Computed values

r²SCAN run on K6Pt2Au(HSO3)(SO3)3Cl4 (P1) finished: net spin moment = 0.00 μB per atom
r²SCAN run on trigonal intermetallic Pd3AgAu5 (P31m) finished: volume per atom = 16.6 Å3/atom
r²SCAN run on hexagonal Hf3PtB4 (hafnium platinum boride) (P-6m2) finished: mass density = 13.34 g/cc, energy relative to the most stable decomposition products = 152 meV/atom, atomization energy per atom = 7.15 eV per atom, DOS at the Fermi level = 0.39 per eV per atom
r2SCAN, against HSE06's band edges run on GaAl3P4 (P3m1), Si on P's site finished: dopant acceptor ionization energy EA − EV = 0.72 eV, deepest defect transition level, from the nearer of the VBM and CBM = 0.72 eV